First-principles data

monoclinic Mg1 Na4 Se6 Si2 (space group C2, monoclinic), holes by HSE06 + SOC => Seebeck coefficient at 300 K and a carrier concentration of 1e+18 cm⁻³ 645 uV/K, Seebeck coefficient at 300 K and a carrier concentration of 1e+19 cm⁻³ 447 uV/K, Seebeck coefficient at 300 K and a carrier concentration of 1e+20 cm⁻³ 256 uV/K, Seebeck coefficient at 300 K and a carrier concentration of 1e+21 cm⁻³ 97 uV/K